When trigonal Al2VS4 (space group P-3m1) is calculated with derived from the RPA on the spins' coupling (on r²SCAN+U's orbitals), the energy gain of the best antiparallel spin arrangement over parallel alignment in the random phase approximation is 74 meV per magnetic atom.
We ran derived from the RPA on the spins' coupling (on r²SCAN+U's orbitals) on monoclinic Rb3MnO3 (space group P21/c) and found that its energy gain of the best antiparallel spin arrangement over parallel alignment in the random phase approximation is 38 meV per magnetic atom.
We ran derived from the RPA on the spins' coupling (on r²SCAN+U's orbitals) on monoclinic Li5Fe7O12 (space group P2/m) and found that its energy gain of the best antiparallel spin arrangement over parallel alignment in the random phase approximation is 18 meV per magnetic atom.
When tetragonal Ac2Co2O3Se2 (space group I4/mmm) is calculated with derived from the RPA on the spins' coupling (on r²SCAN+U's orbitals), the energy gain of the best antiparallel spin arrangement over parallel alignment in the random phase approximation is 43 meV per magnetic atom.
When triclinic Mn3Sb5O9I3 (space group P-1) is calculated with derived from the RPA on the spins' coupling (on r²SCAN+U's orbitals), the energy gain of the best antiparallel spin arrangement over parallel alignment in the random phase approximation is 7 meV per magnetic atom.
When triclinic Cu2Mg(PO4)2 (space group P-1) is calculated with derived from the RPA on the spins' coupling (on r²SCAN+U's orbitals), the energy gain of the best antiparallel spin arrangement over parallel alignment in the random phase approximation is 4.7 meV per magnetic atom.
We ran derived from the RPA on the spins' coupling (on r²SCAN+U's orbitals) on AgCoPO4 (space group Pnma) and found that its energy gain of the best antiparallel spin arrangement over parallel alignment in the random phase approximation is 5.7 meV per magnetic atom.
We ran derived from the RPA on the spins' coupling (on r²SCAN+U's orbitals) on monoclinic Tl2MoF5 (space group C2/c) and found that its energy gain of the best antiparallel spin arrangement over parallel alignment in the random phase approximation is 7.7 meV per magnetic atom.
When monoclinic BaV3O8 (space group P21/m) is calculated with derived from the RPA on the spins' coupling (on r²SCAN+U's orbitals) (remark: too small to rank the orders), the energy gain of the best antiparallel spin arrangement over parallel alignment in the random phase approximation is 1 meV per magnetic atom.
We ran derived from the RPA on the spins' coupling (on r²SCAN+U's orbitals) on Fe(C4H8O2)Cl2·2H2O (space group P21/c) (remark: too small to rank the orders) and found that its energy gain of the best antiparallel spin arrangement over parallel alignment in the random phase approximation is 0.2 meV per magnetic atom.
We ran derived from the RPA on the spins' coupling (on r²SCAN+U's orbitals) on monoclinic CoC5H5O4NS·3H2O (space group P21) (remark: too small to rank the orders) and found that its energy gain of the best antiparallel spin arrangement over parallel alignment in the random phase approximation is -0.2 meV per magnetic atom.
We ran derived from the RPA on the spins' coupling (on r²SCAN+U's orbitals) on rhombohedral LiFe2Rh3O8 (space group R3m) and found that its energy gain of the best antiparallel spin arrangement over parallel alignment in the random phase approximation is 78 meV per magnetic atom.